First-principles data

## rock salt-structured TiN (001) with an Ir (001) overlayer
r2SCAN+rVV10 results
interfacial work of separation: 3.49 J m⁻²
Wad (capped at 2γ_metal): 3.49 J m⁻²
contact angle: 91 degrees
interfacial distance: 2.12 Å

## crystalline Zr3Hf/a-ZrO2 gate stack, interfacial oxygen 4.5 nm⁻²
r²SCAN results
remark: a learned potential made the glass; this method failed its lab check
EWF: 3.404 eV

## HfOs contact on 4H-SiC (0001)
r²SCAN results
interfacial energy per unit area (γ_int): 2.09 J m⁻²

## ZrO2 (11-1) [P2_1/c]/Ta (100) [Im-3m]
r2SCAN+rVV10 results
remark: this method missed its lab check
film's through-thickness static dielectric constant κ: 19.4

## hydrogen interstitial at the interface between type-A CoSi2(111) and Si(111), 1.95×10¹⁴ cm⁻²
HSE results
remark: the contact is strongly strained; an idealized interface; the same calculation in r2SCAN failed its lab check
solute segregation energy ΔE_seg referenced to a bulk-like site in Si: -1.02 eV
segregation energy from bulk CoSi2: 0.02 eV
partition energy ΔE_part (CoSi2 − Si): -1.04 eV

## In0.9375Ga0.0625As0.875Sb0.125/Hg0.3125Cd0.5625Mg0.125Se on InP0.5Sb0.5(110)
HSE06+SOC results
remark: a layer has next to no gap; this method failed a lab check: barrier for electrons
conduction-band offset (Hg0.3125Cd0.5625Mg0.125Se minus In0.9375Ga0.0625As0.875Sb0.125): 0.166 eV

## Zr-ended orthorhombic perovskite-structured SrZrO3 (010) with a Pt (001) overlayer
r2SCAN+rVV10 results
interfacial distance: 2.07 Å

## Ir (110) [Fm-3m]/GdAlO3 (001) [Pnma]
r2SCAN+rVV10 results
remark: this method failed a lab check: work of separation
interfacial work of separation: 2.18 J m⁻²

## Ru (0001) [P6_3/mmc]/InS (010) [Pnnm]
r2SCAN+rVV10 results
shortest nearest-neighbour distance across the interface: 2.31 Å
dipole potential step across the interface: -0.11 eV

## LaCd (100) [Pm-3m]/FeGa3 (001) [P4_2/mnm]
r2SCAN+rVV10 results
remark: this method failed a lab check: work of separation
interfacial work of separation: 2.94 J m⁻²

## Br_i at the Si/Si0.75Ge0.25(001) heterointerface, 1.66×10¹⁴ cm⁻²
HSE results
remark: the alloy is an ordered stand-in
E(interstitial in Si0.75Ge0.25 bulk) − E(main interface site): 0.00 eV
energy of the interstitial configuration at the interface, measured from the primary interface site: 0.00 eV
interstitial energy in the silicon interior with respect to the main interface site: 0.04 eV

## ZnPtF6 (01-12) [R-3]/CdP2 (010) [Pna2_1]
r2SCAN+rVV10 results
interfacial work of separation: 0.55 J m⁻²
shortest nearest-neighbour distance across the interface: 2.28 Å
dipole potential step across the interface: 2.63 eV